Simulation summary

beta-silicon nitride | GGA-PBEsol | unit-cell parameter a: 7.627 Å | unit cell dimension c: 2.911 Å | density: 3.177 g cm⁻³ | average nearest-neighbor distance ⟨d_NN⟩: 1.737 Å | shortest N–neighbor distance in the first coordination shell: 1.734 Å | longest N–neighbour distance in the first coordination sphere: 1.741 Å [experimental value: a = 7.606 Å (β), density 3.1 g/cm³ (β, ceramic, hot-pressed)]
ordered Ba₀.₇₅Sr₀.₂₅SnO₃ (Pmm2) | GGA-PBEsol | unit-cell parameter a: 5.803 Å | b-axis lattice constant: 8.188 Å | unit cell dimension c: 5.828 Å | density: 6.994 g cm⁻³ | average nearest-neighbor distance ⟨d_NN⟩: 2.185 Å | shortest Sr–neighbor distance in the first coordination shell: 2.603 Å